* a-Si₃N₄ with 4.3 NH₂/nm² and 4.3 NH/nm², reaction N-H* + MoCl5 → N-MoCl4* + HCl at a full inhibitor layer of CF3COOH (bound by CF3COOH + NH2* → C2O2F3* + NH3; 3.4 per nm²), less one molecule per cell,, 1.16 nm² cell: r2SCAN+rVV10 (remark: one patch of a glass that a learned potential made; the slab has a lower form) reacting Mo-N distance at the transition state 2.02 Å, reacting N-H distance at the transition state 1.68 Å, reacting Mo-Cl distance at the transition state 2.72 Å, reacting H-Cl distance at the transition state 1.36 Å